Simulation summary

According to DFT-PBE, the (110) facet of beta-silicon carbide (6.2 Å layer with hydrogen surface passivation) has a surface energy γ relative to the bulk crystal and gas-phase H2 of -0.111 J m-2.